Calculated properties

When a C atom (bonded to H and 2 N) of intact adsorbed imidazole on bare Cu(111) (coverage 1.14 per nm²) is calculated with PBEsol ΔSCF on r2SCAN+rVV10 geometries (remark: its lab check passed, but had no case like this), the core-level C 1s binding energy (from the Fermi level, calibrated to one measured line) is 286.42 eV.

When the asymmetric 43.2° grain boundary (5 -8 4)/(-10 -2 1) (Σ35) in bcc W is calculated with PBEsol + SOC + Landauer transport (remark: the same calculation in r2SCAN missed its lab check), the specific resistance is 1.65 fΩ m², the mean electron reflection probability (incident from the (5 -8 4) grain) is 56.0 %, the mean electron reflection probability (incident from the (-10 -2 1) grain) is 57.6 % and the Landauer conductance per area is 0.3446 ×10¹⁵ S/m².

When (1-ethyl-1,4-cyclohexadiene)(ethylbenzene)ruthenium adsorbed on a full inhibitor layer of bis(dimethylamino)dimethylsilane (bound by SiMe2(NMe2)2 → SiC4H12N* + C2H6N*; 1.1 per nm²) on clean (100)-oriented TiN surface (supercell area of 1.78 nm²) is calculated with r2SCAN+rVV10 (remark: its electronic state is in doubt), the shortest distance from the molecule's H to the surface's Ti is 3.14 Å, the height of the precursor's Ru above the undisturbed layer's top heavy atom is 2.7 Å and the net Bader charge of the adsorbed molecule is -0.03 e.

We ran HSE06 on r2SCAN geometries on a Zn atom (neighbours O at 1.83, 1.86 and 2.00 Å; nearest metal Ga at 3.02 Å; 4.0 Å from the defect) at an O vacancy (charge +1; the missing O was bonded to 1 Ga and 2 Zn; nearest metals Ga at 1.6 Å, Zn at 2.0 Å, Zn at 2.4 Å, Ga at 2.7 Å and Ga at 2.7 Å) in amorphous InGaZnO4 (cooled at 270 K/ps) (remark: a learned potential made the glass; this form is never the stable one in HSE06) and found that its net s spin on the atom (in its PAW sphere) is 0.005 electrons, its net p spin on the atom (in its PAW sphere) is 0.002 electrons and its net d spin on the atom (in its PAW sphere) is 0.000 electrons.

When gaseous InMe2(NSi2H6) (NSi2H6: disilylamido) is calculated with PBE0-D3(BJ), the dipole moment is 2.90 D, the HOMO energy is -7.08 eV, the calculated HOMO-LUMO gap is 5.97 eV, the zero-point energy is 333.2 kJ/mol, the standard entropy at 298 K is 471 J/(mol K) and the harmonic wavenumber of the strongest infrared band is 967 cm-1.

When the gas-phase dissociative electron attachment e⁻ + Co(SiH3)(CO) → Co(CO) + SiH3⁻ is calculated with CCSD(T)//ωB97X-D3(BJ) (remark: not checked against measurements), the thermochemical threshold energy at 0 K is 1.28 eV.

When Ru(acac)2(CO)2 adsorbed on Ru(0001) precovered with 12.6 Si per nm² (1.59 nm² cell, acac: acetylacetonate) is calculated with r2SCAN+rVV10//rev-vdW-DF2 (remark: the same calculation in rev-vdW-DF2 missed its lab check on clean surfaces; the surface itself rearranges; an adsorbed state may be short-lived; the layer has a lower arrangement that the search missed; the search may have missed a lower arrangement of the layer; it binds differently on the clean surface), the change in adsorption energy from the clean surface (positive if weaker) is 2.87 eV.

When Au on Ga's site in wurtzite GaN (P63mc) (net spin 1 μB at charge -1 and 0 μB at charge -2) is calculated with r²SCAN (remark: such barriers missed their lab check, and real ones can be far lower), the classical capture barrier from the configuration-coordinate curves (electron capture at charge -1) is 0.01 eV, the Marcus capture barrier (electron capture at charge -1) is 0.01 eV and the Marcus capture barrier (hole capture at charge -2) is 1.10 eV.

We ran RPBE//rev-vdW-DF2 on NH adsorbate on Al3Ti(110), Al-terminated (remark: the same calculation in rev-vdW-DF2 missed its lab check) and found that its formation energy (against NH3(g) and H2(g)) is -0.58 eV.

We ran r²SCAN on an O atom (bonded to 2 In and 1 Ga; 2.03 Å from the defect) at interstitial H (charge +1; as a hydroxyl; nearest metals In at 2.7 Å, In at 2.7 Å, In at 2.9 Å, Ga at 2.9 Å and In at 3.0 Å) in amorphous In-Ga oxide (In:Ga = 1:1) (remark: not checked against measurements; a learned potential made the glass; without the cell's charged background, about 0.2 eV higher per unit of positive charge; with the core hole its sign may differ) and found that its initial-state O 1s binding-energy shift (relative to its element's mean in the defect-free film) is -0.24 eV and its initial-state O 1s binding-energy shift (relative to the same atom without the defect) is 0.20 eV.

When one tungsten atom substituting for nickel in the uppermost plane of the nickel-terminated (100) face of delta-Ni2Si (shortest axis b, longest axis c) is calculated with BEEF-vdW on rescaled rev-vdW-DF2 geometries (remark: the same calculation in rev-vdW-DF2 missed its lab check on pure metals; the clean slab may be magnetic; run without spin, though it may be magnetic), the substitution energy (W taken from solid W, Ni returned to ferromagnetic solid Ni) is 2.57 eV.

When the reaction O-H* + Ru(cymene)(chd) → O-Ru(chd)(cymene·H)* (Ru(cymene)(chd) = (1,3-cyclohexadiene)(p-cymene)ruthenium) on amorphous SiO2 with 4.1 OH per nm² (1.45 nm² cell) is calculated with rev-vdW-DF2//r2SCAN+rVV10 (remark: not checked against measurements; one patch of a glass that a learned potential made; the reference surface relaxed to a lower form; the slab has a lower form), the reaction energy (from the separated reactants to the adsorbed products, with the surface annealed) is -0.84 eV.